Calculated properties

NaLiCdO2 (space group I212121) by r²SCAN -> mean electron mass 0.39 m_e
Be2P2Se6 (space group R-3) by r2SCAN+rVV10 -> mean electron mass 0.48 m_e
Zn3Te2I2 (space group Pmc21) by r2SCAN+D4 -> mean electron mass 0.21 m_e
sodium yttrium sulfide (space group R-3m) by r²SCAN -> mean electron mass 0.58 m_e
Rb2TlH3S3 (space group Cm) by r²SCAN -> mean electron mass 0.53 m_e
rhombohedral lanthanum aluminate (space group R-3c) by r²SCAN -> mean electron mass 0.85 m_e
AuCrS4 (space group P2/m) by r²SCAN -> mean electron mass 0.45 m_e
Lu2Cr4GaAl (space group R-3m) by r2SCAN+rVV10 -> mean electron mass 0.46 m_e
chalcopyrite silver gallium selenide (space group I-42d) by r2SCAN+D4 -> mean electron mass 0.11 m_e
bismuth sulfoiodide (space group C2/m) by r²SCAN -> mean electron mass 0.29 m_e
CdSnTeO6 (space group P312) by r²SCAN -> mean electron mass 0.20 m_e
calcium tellurite (space group Pnma) by r²SCAN -> mean electron mass 1.43 m_e
In2ICl (space group R-3m) by r2SCAN+rVV10 -> mean electron mass 0.33 m_e
cadmium hydroxybromide (space group P63mc) by r2SCAN+rVV10 -> mean electron mass 0.28 m_e
ilmenite-type zinc metasilicate by r²SCAN -> mean electron mass 0.37 m_e
TlYS2 (space group R-3m) by r2SCAN+rVV10 -> mean electron mass 0.94 m_e